RPBE gives the (001) surface plane of rock salt titanium nitride in Fm-3m, No. 225 (12.6 Å thick film) (remark: doubtful: it includes the strain energy of another functional's geometry) a surface formation energy of 0.88 J/m².